r²SCAN+U predicts that cobalt pyrovanadate [P21/c] has a largest atomic moment of 2.59 μB, a magnetisation of 0.00 T and a lead of parallel spins over the best other order of -3 meV per magnetic atom.